Simulation summary

According to HSE06 hybrid DFT, Ge$_{\mathrm{Al}}$ in wurtzite AlN (No. 186) (charge 0, spin 1/2, about Cs symmetry, nucleus: Al with 4 N at 1.89 to 1.90 Å, 5.2 Å from the atom with the most spin) (remark: this charge is never the stable one; rough, as it's sensitive to the k-mesh; the isotropic part lacks core polarization) has a ²⁷Al Fermi contact coupling A$_{iso}$ of 8.72 MHz and a ²⁷Al anisotropic hyperfine constant b (A∥ = a + 2b) of 0.26 MHz.

At the r2SCAN on HSE06 geometries level, Zr$_{\mathrm{Al}}$ in sapphire (Al$_{2}$O$_{3}$) (charge -1, spin 1, about C3 symmetry, nucleus: Al with 6 O at 1.81 to 1.99 Å, 3.63 Å from the atom with the most spin, mean of 3 alike) (remark: the isotropic part lacks core polarization) shows a ²⁷Al Fermi contact coupling A$_{iso}$ of 12.2 MHz and a ²⁷Al anisotropic hyperfine constant b (A∥ = a + 2b) of 0.61 MHz.